Simulation summary

1. Ru2BiO6 [P-31m, #162]: DFT-r2SCAN (remark: not an altermagnet) transport spin polarization for the optimal current direction 0.00 %, max. AM spin splitting 0.00 eV, average AM spin splitting 0.000 eV
2. Zr2Y3N4 [P-3m1, #164]: r2SCAN+rVV10 (remark: not an altermagnet) transport spin polarization for the optimal current direction 0.00 %
3. TmYMn2C2 [P-4m2]: DFT-r2SCAN transport spin polarization for the optimal current direction 47 %, max. AM spin splitting 1.86 eV, average AM spin splitting 0.913 eV, energy gain of the most stable altermagnetic configuration over the lowest non-altermagnetic one 10.7 meV per magnetic atom
4. CuV2O6 [C2]: r2SCAN+U (remark: not an altermagnet) transport spin polarization for the optimal current direction 0.00 %, max. AM spin splitting 0.00 eV, average AM spin splitting 0.000 eV